Calculated properties

| Crystal | System | Method | Remark | Reacting H···N separation at the transition state [Å] | Reacting Hf···O separation at the transition state [Å] | Reacting O···H separation at the transition state [Å] | Reacting Hf···N separation at the transition state [Å] |
|---|---|---|---|---|---|---|---|
| a-HfO2 (6.7 OH/nm²) | reaction O-H* + Hf(NMe2)4 → O-Hf(NMe2)3* + HNMe2 (Hf(NMe2)4 = tetrakis(dimethylamido)hafnium) at a full inhibitor layer of methoxytrimethylsilane (bound by SiMe3(OMe) + H* → SiC3H9* + CH4O; 2.5 per nm²), 1.19 nm² supercell | r2SCAN+rVV10 | a surface atom is drawn up, over an unknown barrier; one patch of a glass that a learned potential made | 1.51 | 2.25 | 1.09 | 2.23 |